DFT results

RuCuAl4 (I4/mmm, No. 139), Co_Ru defect, 1/4 substitution by DFT-r2SCAN → length of lattice vector a 5.990 Å, c 5.392 Å, average distance from the impurity site to the 10 nearest atoms 2.507 Å, lattice volume change on a per-atom basis -1.663 %
La3CdAlS7 (P63, No. 173), neutral Cd_La defect, 24-atom simulation cell by DFT-HSE06 → calculated gap between the highest occupied and lowest unoccupied levels 0.000 eV
In3AlSb2As2 (Amm2, No. 38) by LAK (remark: doubtful: it includes the strain energy of another functional's geometry) → heat of formation -0.3 eV per atom
SnGe13 (Cm, No. 8) by DFT-PBEsol → calculated gap between the highest occupied and lowest unoccupied levels 0.000 eV
hexagonal Ti5Si3, Cu_Si defect, doped with 16.7% copper by DFT (LDA) → electronic density of states near the Fermi level (within about 0.4 eV) 0.871 states/eV per atom
BaCaZnNSb (P21/m, No. 11) by DFT-PBEsol → E_mix (ref. Ca2ZnNSb and Ba2ZnNSb, both P21/m) -14.78 meV per atom
HfTa2Nb2, (0001) film, approximately 10 Å thick, indexed in the ordered unit cell, with Mo on the outermost Ta sites by rev-vdW-DF2 → electronic density of states near the Fermi level (within about 0.2 eV) 1.186 states/eV per atom
YScAg4 (Cmmm, No. 65), neutral Sc_Ag defect (next to 5 Ag, 3 Sc and 2 Y), 36-atom supercell, elemental reference states by DFT-HSE06 (remark: doubtful: it includes the strain energy of another functional's geometry) → formation enthalpy 1.3 eV
Na2TlAs (P21/m), (010) surface, 9.1 Å film by DFT (LDA) → IP 3.2 eV
ZnNbF6 (P312, No. 149), neutral O_i defect, 24-atom simulation cell by r2SCAN+D3(BJ) → electronic density of states near the Fermi level (within about 0.4 eV) 0.548 states/eV per atom
Ta2CrCo (P4/mmm) by DFT-r2SCAN → electronic density of states near the Fermi level (within about 0.4 eV) 0.833 states/eV per atom
Ga3Al2As2Sb3(100) (I-4m2, No. 119), 8.4 Å thin film by DFT-HSE06 (remark: doubtful: the cells may differ in a second way, such as a distortion that only some of them made, so their differences needn't come from the stated change) → calculated band gap 1.3 eV
thortveitite-type Sc2Si2O7, Zn_Si defect, 1/8 substitution by LDA+U → total spin moment per cell 2 μ_B, maximum spin magnetic moment on a single atom 0.533 μ_B
Pt3Al (I4/mcm, No. 140), W_Pt defect (site 1 of 2), 1/24 substitution by DFT-r2SCAN → length of lattice vector a 5.523 Å, c 7.773 Å, average distance from the impurity site to the 12 nearest atoms 2.760 Å, lattice volume change on a per-atom basis 0.425 %
TiBiSe2 (P-6m2, No. 187) by BEEF-vdW (remark: doubtful) → spin polarisation of the electronic states near the Fermi level 11.10 %
FeCo8Ni3(10-10) (P-31m, No. 162), 11.1 Å thin film by DFT-PBEsol → electronic density of states near the Fermi level (within about 0.2 eV) 1.173 states/eV per atom, spin polarisation of the electronic states near the Fermi level -70.16 %, maximum spin magnetic moment on a single atom 2.449 μ_B
Ga4P3Sb (R3m), neutral Ga-on-P antisite (site 2 of 3), 32-atom cell, from the pure elements by DFT-PBEsol (remark: doubtful) → formation enthalpy 1.8 eV
AgCu3(001) (Imma, No. 74), 7.4 Å thin film by DFT-HSE06 → work function φ 4.1 eV
CrRu3 (P-6m2, No. 187) by DFT-r2SCAN → length of lattice vector a 2.678 Å, c 8.409 Å, mass per unit volume 11.30 g/cm³, avg. NN distance r_NN 2.586 Å, shortest interatomic distance d_min 2.561 Å
Co7Ni2 (P-31m, No. 162), neutral Ni_Co defect (next to 6 Co and 6 Ni), 27-atom simulation cell by r2SCAN+rVV10 → electronic density of states near the Fermi level (within about 0.4 eV) 0.930 states/eV per atom, spin polarisation of the electronic states near the Fermi level -67.64 %, total spin moment per cell 41.08 μ_B, maximum spin magnetic moment on a single atom 2.006 μ_B
Ti2Ge(101) (I4/mcm, No. 140), 11.7 Å thin film by DFT-r2SCAN → work function φ 3.7 eV
AgPbSeF (P4/nmm, No. 129), neutral Ag_i defect, 32-atom supercell, elemental reference states by DFT-HSE06 (remark: doubtful: it includes the strain energy of another functional's geometry) → formation enthalpy 2.8 eV
Y2NiZn7 (P-4m2, No. 115) by r2SCAN+rVV10 → electronic density of states near the Fermi level (within about 0.4 eV) 0.551 states/eV per atom
MgTi5Ni6 (C2/m, No. 12), Ta_Ti defect (site 2 of 3), 1/10 substitution by DFT-PBEsol → electronic density of states near the Fermi level (within about 0.4 eV) 1.049 states/eV per atom
NbMo2ReS8 (Pmm2, No. 25), P_S defect (next to 1 Mo and 2 Re), 1/16 substitution by r2SCAN+D3(BJ) → electronic density of states near the Fermi level (within about 0.4 eV) 0.276 states/eV per atom
Ni6AgIn4Bi (Imm2, No. 44) by optB86b-vdW → electronic density of states near the Fermi level (within about 0.4 eV) 0.553 states/eV per atom
BaLa5S8 (I-4, No. 82) by HISS → electronic density of states near the Fermi level (within about 0.4 eV) 0.487 states/eV per atom
Nb8MnReMo2 (C2/m) by PET-OMat-S (machine-learned potential) → volume 17 A^3/atom
CoAg3Cu2 (P3m1), (11-20) surface, 5.4 Å film by DFT-r2SCAN → magnetization M 0.3 Bohr magnetons per atom
Sr2AgO2Br (R-3m, No. 166) by HSE12s → calculated band gap 4.3 eV
Ba3Al2Sn2(100) (Immm, No. 71), 9.1 Å thin film by DFT-r2SCAN → work function φ 2.9 eV
C15 YbIr2, Lu_Yb defect, 1/8 substitution by OFR2 → electronic density of states near the Fermi level (within about 0.4 eV) 0.797 states/eV per atom